F6Li2Ru (space group #136) / HSE06 / calculated bandgap 2.65 eV
Ba2Ir3Sn5 (space group #72) / r2SCAN / n(Sn 5p) per atom summed over filled states 2.8 / occupied Sn 5p band center relative to the Fermi level -3.09 eV
CeMg2Ni9 (space group #166) / r2SCAN / (ρλ)_max (worst transport axis) 23.3 ×10⁻¹⁶ Ω m² / current spin polarisation P 29 %
Cl6Na2RhTl (space group #146) / r2SCAN+rVV10 / n(Tl 6s) per atom summed over filled states 1.9 / barycentre of the filled part of the Tl 6s band referenced to the valence band edge Ev -3.50 eV / n(Tl 6p) per atom summed over filled states 0.8 / n(Rh 4d) per atom summed over filled states 7.6 / barycentre of the filled part of the Rh 4d band referenced to the valence band edge Ev -2.09 eV / n(Cl 3p) per atom summed over filled states 5.5
SrRhCuIn (space group R3m) / r2SCAN / orbital-resolved DOS at EF for Sr 4d (eV⁻¹ per Sr atom) 0.37 / orbital-resolved DOS at EF for Rh 4d (eV⁻¹ per Rh atom) 0.62 / orbital-resolved DOS at EF for Cu 3d (eV⁻¹ per Cu atom) 0.11 / orbital-resolved DOS at EF for In 5s (eV⁻¹ per In atom) 0.048 / orbital-resolved DOS at EF for In 5p (eV⁻¹ per In atom) 0.66
rock-salt KBr (space group Fm-3m) / r2SCAN + spin-orbit coupling / band gap Eg including spin-orbit coupling (r2SCAN) 5.00 eV [measured: band gap 7.4 eV]
In4PdRhSr2 (space group #38) / r2SCAN / average Bader volume per Sr atom 19.8 Å³ / average Bader volume per Rh atom 24.7 Å³ / average Bader volume per Pd atom 24.6 Å³ / average Bader volume per In atom 26.6 Å³
Na2Ca2(CO3)3 (space group Amm2) / r2SCAN shifted to the HSE06 gap / zero-frequency electronic refractive index 1.58 / electronic contribution to the dielectric constant 2.50 / n at 589 nm 1.59 / birefringence Δn at long wavelengths 0.055 / Δn at 589 nm 0.058 / constringence 64 [measured: refractive index 1.555 (shortite, at 589 nm, single listed index)]
C14H16O4S (space group #2) / HSE06 / calculated bandgap 4.31 eV
La5NSe4 (space group I4/mmm) / r2SCAN+rVV10 / average Bader volume per La atom 23.3 Å³ / average Bader volume per N atom 20.1 Å³ / average Bader volume per Se atom 31.9 Å³
Ba9N12Nb2 (space group #2) / r2SCAN / first-neighbor distance r(N–N) 1.18 Å / nearest-neighbour Nb–N distance 1.93 Å / nearest-neighbour Ba–N distance 2.52 Å
MnPo4SnTl2 (space group #121) / r2SCAN+rVV10 / nearest-neighbour Mn–Po distance 2.86 Å / nearest-neighbour Sn–Po distance 2.88 Å / first-neighbor distance r(Tl–Tl) 3.58 Å